First-principles data

hexagonal CaNbB₄ in P6/mmm, (112̄0) slab, slab thickness = 4.6 Å by HSE12s (remark: doubtful) => mean density of states in a window of roughly ±0.2 eV centred on EF 0.219 states/eV per atom
tetragonal Sr₄Mn₃ReSi₄ in I4̄2m by PBEsol => magnetic moment 0.56 μB/atom
trigonal GaAl₃P₃As in P3m1, (112̄0) slab, slab thickness = 9.7 Å by PBEsol => EA 4.02 eV
IrPt4Ni5 in P4/mmm by PBEsol => S-wave velocity of the polycrystalline material 2.613 km s⁻¹, Debye temperature from elastic constants 373.1 K
tetragonal LaPdAuSn₂ in P4/nmm, neutral tin-on-palladium antisite defect (SnPd), 30 atoms/cell by r2SCAN => mean outward displacement of first-shell atoms from the defect site 0.174 Å, largest displacement of a host atom 0.528 Å
monoclinic Sc₄Te₃S₉ in Cm by r2SCAN+D3(BJ) => mean interatomic distance between tellurium and its 5 nearest neighbouring atoms 2.759 Å, mean interatomic distance between sulfur and its 5 nearest neighbouring atoms 2.698 Å
monoclinic BaSr₂Au₃O₆ in C2/m by MACE-MPA-0 (machine-learned potential) => K0 48 GPa
B2 IrAl, iridium-site molybdenum (MoIr), dopant: Mo, 25% by vdW-DF3-opt2 => mean density of states in a window of roughly ±0.4 eV centred on EF 0.643 states/eV per atom
tetragonal TaFePt₂ in I4/mmm by r2SCAN => lattice parameter along the a axis 3.878 Å, length of lattice vector c 7.913 Å
MgLaPd2Ga in I-4m2, neutral Ga-on-La antisite, 25-atom cell, from the pure elements by PBEsol => E_form 1.83 eV
tetragonal SrTiO₃, titanium-site ruthenium (RuTi), 1-in-8 replacement by r2SCAN => lattice parameter along the a axis 5.517 Å, length of lattice vector c 7.842 Å, doped-site bond distance d_avg, averaged over the 6 nearest neighbours 1.970 Å, relative variation of the volume per atom 0.157 %
Al2PN in Cm, (010) surface, 10.4 Å film by PBEsol => E_surf 1.07 J m-2
YAlO₃, (010) surface slab, approximately 11 Å thick, indexed in the unit cell of the ordered structure by HISS => theoretical band gap 6.11 eV
tetragonal Ag₄Sn in I4/m, (101) slab, slab thickness = 7.1 Å by LDA => mean density of states in a window of roughly ±0.2 eV centred on EF 0.395 states/eV per atom
tetragonal Nb₂TiMoC₄ in I4̄m2, (100) slab, slab thickness = 4.4 Å by HSE06 (remark: doubtful) => mean density of states in a window of roughly ±0.2 eV centred on EF 0.244 states/eV per atom
tetragonal CoPtNi₃Al₃ in P4mm, (110) slab, slab thickness = 10.0 Å by r2SCAN+rVV10 => mean density of states in a window of roughly ±0.2 eV centred on EF 0.622 states/eV per atom
orthorhombic VPd₂ in Immm, (100) slab, slab thickness = 12.1 Å by HSE06 => work function 4.22 eV
Ni5Cu4 in I4/mmm, (001) surface, 7.0 Å film by HSE06 => theoretical band gap 0.00 eV
hexagonal YNi₃AlB in P6/mmm, neutral nickel-on-boron antisite defect (NiB), 36 atoms/cell by r2SCAN => mean outward displacement of first-shell atoms from the defect site 0.211 Å, largest displacement of a host atom 0.253 Å
Sn2Si6C7Ge in Cm, As substituting for C (site 2 of 7), 1 in 14 by MS-PBEl (remark: doubtful: it includes the strain energy of another functional's geometry) => substitution energy 2.82 eV
Y2AgGe2 in P4/mbm, Si substituting for Ge, 1 in 12 by r2SCAN => lattice parameter along the a axis 7.114 Å, length of lattice vector c 4.272 Å, doped-site bond distance d_avg, averaged over the 9 nearest neighbours 2.885 Å, relative variation of the volume per atom -0.323 %
monoclinic Mg₂Au₉ in C2/m by HSE06 => theoretical band gap 0.00 eV
orthorhombic K₂FeC₄O₄ in Fddd, iron-site cobalt (CoFe), 1-in-4 replacement by HSE06 (remark: doubtful: it includes the strain energy of another functional's geometry) => substitution energy 1.46 eV
rhombohedral Zn₃Ga₅ in R3̄m, neutral zinc vacancy (VZn), 32-atom simulation cell, Ga-rich chemical potentials by HSE06 (remark: doubtful: it includes the strain energy of another functional's geometry) => E_form 0.40 eV